First-principles data

According to DFT-r2SCAN, BiAcSr2O6 (P2_1/c) has a nearest neighbours (Bi–O) of 2.10 Å, a nearest neighbours (Ac–O) of 2.43 Å and a nearest neighbours (Sr–O) of 2.51 Å.
At the DFT-r2SCAN level, Ga2Sc7Te2 (Imm2) shows a nearest neighbours (Sc–Ga) of 2.73 Å and a nearest neighbours (Sc–Te) of 2.87 Å.